DFT results

1. PdTi35N36 (P4/mmm): DFT (r2SCAN) E_f -1.9 eV per atom
2. RbLiCuPO4 (P32): DFT (r2SCAN) ρ_calc 3.81 g/cm3, energy relative to competing phases 124 meV/atom, cohesion energy 4.64 eV per atom
3. La2Co2Si2I (I4/mmm): DFT (r2SCAN) cell volume per atom 23 Å³/atom
4. Ba16AuZr3O24 (P-1): r2SCAN0 (remark: the magnetic order is undecided) net magnetic moment μ 0.0 μ_B/atom